Computed values

Formula; Symmetry; Theory; Remark; E_mix (ref. MgSc2Se4 and ZnSc2Se4, both I41/amd) [meV per atom]
MgZnSc4Se8; F-43m; PBE0; doubtful: it includes the strain energy of another functional's geometry; 0.940